Computed values

compound	space group	system	functional	remark	result
m-ZrO2	-	defect pair of a H interstitial and a native O interstitial, charge -1, atom: Zr with 8 O at 2.07 to 2.34 Å, 2.2 Å from the defect	r2SCAN ΔSCF	such values missed their lab check, which had only other elements	Zr 3d core-level binding energy shift from the defect-free crystal -0.28 eV; initial-state contribution to the Zr 3d core-level shift relative to the perfect crystal -0.23 eV; final-state contribution to the Zr 3d core-level shift relative to the perfect crystal -0.05 eV
ordered Hf0.5Zr0.5O2	Pc	defect pair of a Hf vacancy defect and a H interstitial, polar orthorhombic phase, Hf and Zr in alternate (001) planes, charge -3, atom: Zr with 7 O at 1.94 to 2.28 Å, 3.4 Å from the defect	PBEsol ΔSCF on r2SCAN geometries	such values missed their lab check, which had only other elements	Zr 3d core-level binding energy shift from the defect-free crystal -0.70 eV
ZrSiO4	I4_1/amd	Al substituting for Si, charge -1, atom: Zr with 8 O at 2.14 to 2.30 Å, 3.0 Å from the defect	HSE06 ΔSCF on r2SCAN geometries	such values missed their lab check, which had only other elements	Zr 3d core-level binding energy shift from the defect-free crystal -0.49 eV
interface model of orthorhombic Hf0.5Zr0.5O2(100) on a-SiO2	-	Zr atom (bonded to 7 O at 2.09 to 2.64 Å and 1 H at 2.15 Å; bonded to the added H; 3.6 Å into the orthorhombic Hf0.5Zr0.5O2 from the interface) at interstitial H (charge -1; 4.1 Å into the orthorhombic Hf0.5Zr0.5O2 from the interface) in a stack	PBEsol ΔSCF on HSE06 geometries	atoms' shifts narrowly missed their lab check; one small model of the interface; the alloy is an ordered stand-in	XPS binding-energy shift of Zr 3d from the same atom's defect-free value -0.17 eV; contribution of initial-state effects to the zirconium 3d XPS shift compared with the same atom without the defect -0.04 eV; final-state relaxation contribution to the Zr 3d BE shift vs. the same atom with no defect -0.13 eV